Au1 Hf1 Ir1 Pt1 (space group Pmmm, no. 47) | PET-OMat-S (machine-learned potential) | shear modulus (Hill average): 91.76 GPa | Young's modulus (Hill average): 241.0 GPa | Poisson's ratio (Hill average): 0.313 | longitudinal speed of sound in a polycrystal: 4.210 km/s | transverse speed of sound in a polycrystal: 2.194 km/s | elastic Debye temperature: 286.5 K
Na2LiRhCl6 (space group R3) | vdW-DF | shear modulus (Hill average): 9.32 GPa | Young's modulus (Hill average): 23.74 GPa | elastic constant C11: 37.61 GPa | elastic constant C12: 12.78 GPa | elastic constant C13: 9.02 GPa
Au3 Pd2 (space group Immm, no. 71) | SevenNet-0 (machine-learned potential) | shear modulus (Hill average): 25.72 GPa | Young's modulus (Hill average): 72.84 GPa | Poisson's ratio (Hill average): 0.416 | longitudinal speed of sound in a polycrystal: 3.380 km/s | transverse speed of sound in a polycrystal: 1.282 km/s | elastic Debye temperature: 168.2 K
AlB4N5 (space group Imm2) | PET-OMat-S+D3(BJ) (machine-learned potential) | shear modulus (Hill average): 262.1 GPa | Young's modulus (Hill average): 617.6 GPa | Poisson's ratio (Hill average): 0.178 | Vickers hardness (empirical estimate): 39.58 GPa | longitudinal speed of sound in a polycrystal: 13.85 km/s | transverse speed of sound in a polycrystal: 8.669 km/s
Cu1 Ni1 Si2 Zr1 (space group I4̄m2, no. 119) | SevenNet-l3i5 (machine-learned potential) | shear modulus (Hill average): 53.80 GPa | Young's modulus (Hill average): 145.2 GPa | elastic constant C11: 207.6 GPa | elastic constant C12: 124.5 GPa | elastic constant C13: 135.3 GPa | elastic constant C33: 253.8 GPa
Ag1 Cs1 S1 (space group P4/nmm, no. 129) | DFT (PBEsol) | shear modulus (Hill average): 13.34 GPa | Young's modulus (Hill average): 33.76 GPa | elastic constant C11: 51.85 GPa | elastic constant C12: 11.20 GPa | elastic constant C13: 17.39 GPa
N3 Ti2 W2 (space group I4/mmm, no. 139) | PET-OMat-S (machine-learned potential) | shear modulus (Hill average): 170.9 GPa | Young's modulus (Hill average): 431.8 GPa | elastic constant C11: 607.3 GPa | elastic constant C12: 125.6 GPa | elastic constant C13: 154.4 GPa | elastic constant C33: 656.9 GPa
MgCd2S2Te (space group P3m1) | DFT (PBEsol) | shear modulus (Hill average): 15.58 GPa | Young's modulus (Hill average): 42.38 GPa | elastic constant C11: 77.68 GPa | elastic constant C12: 39.40 GPa | elastic constant C13: 34.71 GPa | elastic constant C33: 81.90 GPa